Computed values

cubic boron monoarsenide (F-43m), defect pair of Si on the As site and H in an interstitial position (Si_As–H_i), lowest-energy configuration for each charge state / HSE06 (remark: the pair may not be bound; not checked against measurements) / ε(0/-2) − E_VBM at ΔV/V = +1.5% (hydrostatic): 1.812 eV
cubic gallium monoarsenide, defect pair of a Ga antisite on the As site and an As vacancy (Ga_As–V_As), lowest-energy configuration for each charge state / HSE06 (remark: a charge isn't stable at this strain) / ε(0/-1) − E_VBM at ΔV/V = +1.5% (hydrostatic): 0.523 eV / E_v-referenced 0/-1 charge-state transition energy at +2% biaxial strain in the (001) plane, most favourable orientation: 0.337 eV